Computed values

With PET-OMat-S+D3(BJ) (machine-learned potential), we obtain for an ultrathin sheet of monoclinic PtSSe3Zr in Cm (1-layer slab) an energy of formation of -0.72 eV per atom. With r2SCAN-L, we obtain for the point defect V_Au^× (4-fold site) in tetragonal Au3GaLa2Zn4 in P-4m2 (30 atoms per supercell) a density of states within about 0.4 eV of the Fermi level of 0.610 states/eV per atom. Calculations on cubic CoGeSi in F-43m with SOGGA11 yield a bulk modulus of 129 GPa. With r2SCAN+SOC, we obtain for the (11-20) face of trigonal Al3Cu2Ta3 in P3m1 (film thickness 10.9 Å) a work function of 4.42 eV. Calculations on the point defect Re_Ti in alpha-PbO2-type O2Ti (substitution level 1/8) with vdW-DF-C09 yield a net spin moment of the cell of 3 μB and a largest spin moment on one atom of 1.874 μB. With DFT-r2SCAN, we obtain for the point defect V_S^× (site 7 of 7) in trigonal MgS7SeZn7 in P3m1 (48 atoms per supercell) a mean outward shift of the defect site's first shell of neighbours of -0.208 Å and a largest shift of a host atom of 0.554 Å. Calculations on Ba2In5Al3 in P-4m2 with WC (remark: doubtful: it includes the strain energy of another functional's geometry) yield an energy of formation of -0.37 eV per atom. With PET-OMAD-S (machine-learned potential), we obtain for the point defect V_Hg^× in orthorhombic Ag2GeHgS2Te2 in Fmm2 (32-site supercell, all Δμ = 0 relative to the elemental phases) a defect formation energy of 0.68 eV.